Computed values

crystal, symmetry, functional, remark, CdO–HgO mixing energy (Fm3̄m endmembers as reference) [meV per atom]
CdHg3O4, Pm-3m, PBEsol, doubtful: the cell and its end members may not have kept one structure, 4.668